Calculated properties

We ran DFT (LDA) on As substituting for Se (next to 3 Nb) in NbMoSe4 [P-6m2] (1 in 16) and found that its near-Fermi-level density of states (DOS, window half-width ≈ 0.4 eV) is 0.432 states/eV per atom.
When the (0 1 0) facet of ordered TaW0.5Mo0.5 [Immm] (d_slab = 6.9 Å) is calculated with DFT-PBEsol, the γ_surf is 3.00 J/m².
We ran r²SCAN+D4 on Rb2O6IBr [R3m] and found that its ε_∞ (isotropic average) is 3.027, its zero-frequency electronic refractive index (directional average) is 1.740 and its extraordinary minus ordinary refractive index is -0.133.
Measurements on NbC (Fm-3m) find a work function of 3.8 eV. We ran DFT-PBEsol on the (1 1 0) facet of niobium carbide (NbC) [F-43m] (d_slab = 10.2 Å) and found that its workfunction is 3.90 eV.